Calculated properties

DFT-LDA run on orthorhombic GaMg14Ba (Amm2), biaxially strained by +1% in the (010) plane finished: maximum distance from Mg to its first-shell neighbors = 3.466 Å, ε_⊥ (normal to the (010) plane) = -0.823 %
DFT-LDA run on W4S3Se5 (Pm), +2.4% shear strain between [010] and [001] (remark: doubtful) finished: electron band mass = 0.63 mₑ